Within DFT (r2SCAN), Ga on Hf's site next to Y on Zr's site in HfZrO4 (Pc) (an ordered alloy) is found to have a metastable acceptor ionization energy (0/-1) of 0.62 eV and a metastable transition level ε(-1/-2) measured from the VBM of 0.44 eV.
A N atom occupying an O lattice site complexed with a Ti atom occupying a Hf lattice site (N_O–Ti_Hf) in monoclinic hafnium oxide was studied in hybrid DFT (HSE06), where its metastable acceptor ionization energy (0/-1) equals 1.73 eV and its metastable transition level ε(0/-1) measured down from the CBM equals 3.96 eV.
Within DFT (r2SCAN), a Ti atom occupying a Ga lattice site complexed with an O vacancy defect (Ti_Ga–Vac_O) in β-gallium oxide is found to have a metastable transition level ε(+3/+2) measured from the VBM of 2.35 eV and a metastable transition level ε(+2/+1) measured from the VBM of 0.94 eV.
Within PBE0, a Cl atom occupying an O lattice site complexed with a Ta atom occupying a Zr lattice site (Cl_O–Ta_Zr) in m-zirconia is found to have a metastable acceptor ionization energy (0/-1) of 5.46 eV and a metastable transition level ε(-1/-2) measured from the VBM of 5.38 eV.
Within DFT (r2SCAN), a B atom occupying a Si lattice site complexed with a N vacancy defect (B_Si–Vac_N) in beta-silicon nitride (remark: B_Si–v_N(-4) can rearrange into a lower defect; the host may rearrange around B_Si–v_N(-4); B_Si–v_N(-4) may not be converged) is found to have a metastable transition level ε(-3/-4) measured from the VBM of 5.04 eV.
Within DFT (r2SCAN), a Ge atom occupying an Al lattice site complexed with an interstitial H atom (Ge_Al–Hᵢ) in wurtzite aluminum nitride is found to have a metastable transition level ε(+2/+1) measured from the VBM of 2.86 eV, a metastable transition level ε(+1/0) measured from the VBM of 1.27 eV, a metastable acceptor ionization energy (0/-1) of 4.85 eV and a metastable transition level ε(-1/-2) measured from the VBM of 4.16 eV.
Within DFT (r2SCAN), an O vacancy defect complexed with an interstitial H atom (Vac_O–Hᵢ) in alpha-alumina (R3̄c, no. 167) is found to have a metastable transition level ε(+3/+2) measured from the VBM of 2.76 eV, a metastable acceptor ionization energy (0/-1) of 6.24 eV, a metastable transition level ε(-1/-2) measured from the VBM of 6.99 eV and a metastable transition level ε(-2/-3) measured from the VBM of 7.15 eV.
Li on Ga's site next to Li on Ga's site in wurtzite GaN (P63mc) was studied in DFT (r2SCAN), where its metastable transition level ε(-2/-3) measured from the VBM equals 0.96 eV.
A S atom occupying an As lattice site complexed with a S atom occupying an As lattice site (S_As–S_As) in zinc-blende gallium arsenide (F4̄3m, no. 216) was studied in DFT (r2SCAN) (remark: the host may rearrange around S_As–S_As(0)), where its metastable transition level ε(+1/0) measured from the VBM equals 0.47 eV.
An O vacancy defect (Vac_O) in A-type lanthanum oxide was studied in hybrid DFT (HSE06) (remark: a level of v_O(-1) may be missing), where its metastable acceptor ionization energy (0/-1) equals 5.07 eV, its metastable transition level ε(0/-1) measured down from the CBM equals 0.24 eV, its metastable transition level ε(-1/-2) measured from the VBM equals 5.04 eV and its metastable transition level ε(-1/-2) measured down from the CBM equals 0.26 eV.
Within DFT (r2SCAN), a S atom occupying a P lattice site complexed with a S atom occupying a P lattice site (S_P–S_P) in zinc-blende gallium phosphide (remark: the host may rearrange around S_P–S_P(0)) is found to have a metastable transition level ε(+1/0) measured from the VBM of 1.14 eV.
Within DFT (r2SCAN), a N atom occupying an O lattice site complexed with an interstitial Li atom (N_O–Liᵢ) in quartz (silica) (P3₂21, no. 154) (remark: the host may rearrange around N_O–Li_i(-2); some electrons of N_O–Li_i(-2) may be the host's own) is found to have a metastable transition level ε(-1/-2) measured from the VBM of 6.22 eV.
Within hybrid DFT (HSE06), Al on Zn's site next to a vacancy of In in InGaZnO4 (P2/m) (an ordered alloy) (remark: Al_Zn–v_In(+1) can rearrange into a lower defect; the host may rearrange around Al_Zn–v_In(+1); Al_Zn–v_In(0) can rearrange into a lower defect; Al_Zn–v_In can rearrange into a lower defect) is found to have a metastable transition level ε(+1/0) measured from the VBM of 1.48 eV and a metastable donor ionization energy (+1/0) of 1.50 eV.